First-principles data

Within DFT (r2SCAN), MoB2O6 [Pmn21, #31] is found to have a density ρ of 3.21 g/cm^3, an energy relative to competing phases of 42 meV/atom and a cohesive energy of 6.19 eV atom⁻¹. SrRhP [P-6m2, #187] was studied in r2SCAN+rVV10, where its density ρ equals 5.77 g/cm^3, its energy relative to competing phases equals 124 meV/atom, its cohesive energy equals 4.79 eV atom⁻¹ and its DOS at the Fermi level equals 0.83 per eV per atom. Fe4BP [Pmc21] was studied in DFT (r2SCAN), where its density ρ equals 7.19 g/cm^3, its cohesive energy equals 4.92 eV atom⁻¹ and its DOS at the Fermi level equals 0.495 per eV per atom. Within r2SCAN+rVV10, Ba2AcCuSe4 [Cmc21, #36] is found to have a density ρ of 5.90 g/cm^3, an energy relative to competing phases of 64 meV/atom and a cohesive energy of 4.86 eV atom⁻¹.